First-principles data

AlMoW2 (Imm2, orthorhombic); WC (remark: doubtful: it includes the strain energy of another functional's geometry); E_mix (ref. Mo3Al and W3Al, both Immm) 6.103 meV/atom